Computed values

[r²SCAN] N dangling bond (backed by two Si) near the interface of Si3N4 on GaN(1-100), 3.4 Å into the amorphous Si3N4 from interface 2, total charge 0, reaction: N• + H2 → N-H + H (remark: one path at one site in one model; the released atom ends up bonded, not free; more than one step, with one saddle converged; not checked against measurements): E_TS − E(DB⁰) − E(H2, gas) = 0.55 eV
[r²SCAN+rVV10] Si DB with two Si and one O nearest neighbours near the interface of Si(001)/SiO2/HfO2:Al, 0.4 Å into the Si from interface 4, the lower (001) face of Si against SiO2, total charge 0, reaction: Si• + H2 → Si-H + H (remark: one path at one site in one model; the released atom ends up bonded, not free; an end point may not be fully relaxed; more than one step, with one saddle converged; the same calculation in HSE06 missed its lab check): E_TS − E(DB⁰) − E(H2, gas) = 0.85 eV